With r²SCAN on HSE06 geometries, we obtain for a S-for-N substitution in beta-silicon nitride in P63/m (charge -2, spin 1/2, on the N site with 3 Si at a mean 1.74 Å, about C1 symmetry, nucleus: Si with 3 N at 1.79 to 1.80 Å and 1 S at 2.21 Å, with the most spin) (remark: this charge is never the stable one) a net spin on the atom (in its Voronoi cell) of 0.349 electrons.

Calculations on a complex of a substitutional Zn impurity and an interstitial O atom in silicon (charge -1, spin 1/2, about Cs symmetry, nucleus: Si with 1 O at 1.63 Å, 2 Si at 2.32 Å and 1 Zn at 2.48 Å, with the most spin) with HSE06 yield a net spin on the atom (in its Voronoi cell) of 0.278 electrons, a net s spin on the atom (in its PAW sphere) of 0.030 electrons, a net p spin on the atom (in its PAW sphere) of 0.106 electrons and a net d spin on the atom (in its PAW sphere) of 0.003 electrons.

With r²SCAN on HSE06 geometries, we obtain for a complex of a F-for-O substitution and an O monovacancy in baddeleyite-type hafnium oxide (charge -2, spin 1/2, on the O site with 4 Hf at a mean 2.20 Å and the O site with 3 Hf at a mean 2.08 Å, about C1 symmetry, nucleus: Hf with 6 O at 2.06 to 2.27 Å, 3.3 Å from the atom with the most spin) a net spin on the atom (in its Voronoi cell) of 0.075 electrons.

Calculations on a complex of a Si monovacancy and an interstitial O atom in 4H-silicon carbide (4H polytype, charge -1, spin 1/2, on the hexagonal site of Si, about Cs symmetry, nucleus: Si with 4 C at 1.82 to 1.89 Å, 1.82 Å from the atom with the most spin, mean of 2 alike) with r²SCAN on HSE06 geometries yield a net spin on the atom (in its Voronoi cell) of 0.009 electrons.